[r²SCAN ΔSCF on r²SCAN+rVV10 geometries] pristine monoclinic HfO2(001), C atom (bonded to 3 H and Al; one of 2 alike) of intact adsorbed AlMe2(OiPr), areal coverage of 0.95 per square nanometer (remark: not checked against measurements; the surface is metastable, as it has a lower form; at best metastable, as a reacted form is lower; a bond of the surface opens): C 1s photoelectron binding-energy shift ΔEb, taking C bonded to 3 H and Al in gaseous Me2Al(O-i-Pr) as zero = -1.08 eV, initial-state part of the C 1s shift (relative to C bonded to 3 H and Al in gaseous AlMe2(OiPr)) = -0.08 eV, final-state effect on the C 1s BE shift relative to C bonded to 3 H and Al in gaseous AlMe2(OiPr) = -1.00 eV
[HSE06 ΔSCF on r²SCAN+rVV10 geometries] α-cristobalite SiO2 (101) with a trimethylsiloxy grafting density of 2.4 nm⁻² and a surface OH density of 2.4 nm⁻², C atom (in a molecule with no bond to the surface; bonded to 2 H, C and Si) of intact adsorbed Si(nPr)(OMe)3, areal coverage of 0.61 per square nanometer (remark: not checked against measurements; one of several forms of this termination): core-level C 1s binding-energy shift (relative to C bonded to 2 H, C and Si in gaseous Si(nPr)(OMe)3) = -0.31 eV